Within DFT (r2SCAN), the (V_La–N_O) defect complex in hexagonal lanthanum sesquioxide [P-3m1, #164] (defect charge +2, O site with CN = 4, host d(O–La) = 2.37–2.45 Å) is found to have an atoms-in-molecules (AIM) charge of one lanthanum atom 4.0 Å from the defect's center of 2.07 e, an atoms-in-molecules (AIM) charge of one oxygen atom 4.0 Å from the defect's center of -1.40 e, an atoms-in-molecules (AIM) charge of one oxygen atom 4.1 Å from the defect's center of -1.37 e, an atoms-in-molecules (AIM) charge of one oxygen atom 4.4 Å from the defect's center of -1.43 e, an atoms-in-molecules (AIM) charge of one lanthanum atom 4.5 Å from the defect's center of 2.12 e and an atoms-in-molecules (AIM) charge of one lanthanum atom 4.7 Å from the defect's center of 2.10 e.

interstitial La in amorphous Ru50Ta50 (geometry-optimized from the largest cavities, site average) was studied in DFT (r2SCAN) (remark: a learned potential made the glass), where its net Bader charge on La in the relaxed resting position equals 1.01 e, its atoms-in-molecules (AIM) volume of La at its stable site equals 18.9 Å³, its magnetic moment of La at its equilibrium site equals 0.0 μB and its equilibrium distance between La and the closest atom equals 2.66 angstrom.

Within DFT (r2SCAN), La solute atom at an W lattice site, coherent TB on (112), in wolfram (W) [Im-3m, #229] is found to have a lanthanum Bader net charge at the nearest site to the fault plane of 0.58 e, a nearest-neighbour distance of La at the site closest to the fault plane of 2.828 angstrom, a lanthanum Bader net charge away from the fault (bulk-like site) of 0.44 e, a d_NN(La) far from the fault of 2.787 angstrom and a V_rel (far from the fault) of 8.0 Å³.

La diffusing by the vacancy mechanism in titanium disilicide (TiSi2) [Fddd, #70] (substitutional on the Si site, paired with V_Si, lattice parameters a < b < c) was studied in DFT (r2SCAN), where its net atomic charge of La from Bader analysis, lowest-energy state equals 0.73 e, its magnetic moment of La in the lowest-energy state equals 0.0 μB, its ΔV_rel (ground state) equals 13.2 Å³, its shortest La-Ti distance in the lowest-energy state equals 2.56 angstrom and its shortest La-Si distance in the lowest-energy state equals 2.82 angstrom.

Within DFT (r2SCAN), La migration by the vacancy mechanism in WSi2 [I4/mmm] (on Si's site, paired with a vacancy of Si) is found to have a QTAIM (Bader) net atomic charge of La at the saddle point of 0.81 e, a La magnetic moment at the saddle point of 0.0 μB, a relaxation volume ΔV_rel at the transition state of 16.9 Å³, a d_min(La-W) at the TS of 2.50 angstrom and a d_min(La-Si) at the TS of 2.73 angstrom.

La_Rh in elemental rhodium (Rh) [Fm-3m, #225] was studied in DFT (r2SCAN), where its q_Bader(La) equals 1.18 e, its atomic magnetic moment of lanthanum equals 0.0 μB, its V_rel equals 13.4 Å³ and its d_min(La-Rh) equals 2.78 angstrom.

La substituting for Mo at the unstable stacking fault for 1/2[11-1] slip on (112) in molybdenum (Mo) [Im-3m, #229] was studied in DFT (r2SCAN), where its lanthanum Bader net charge at the nearest site to the fault plane equals 0.68 e, its nearest-neighbour distance of La at the site closest to the fault plane equals 2.797 angstrom, its lanthanum Bader net charge away from the fault (bulk-like site) equals 0.41 e, its d_NN(La) far from the fault equals 2.78 angstrom and its V_rel (far from the fault) equals 8.6 Å³.

interstitial La in amorphous SiO2 (net charge +1, mean of per-cell minimum-energy sites) was studied in DFT (r2SCAN) (remark: a learned potential made the glass), where its net atomic charge of La from Bader analysis equals 2.25 e and its net spin moment equals 0 μB.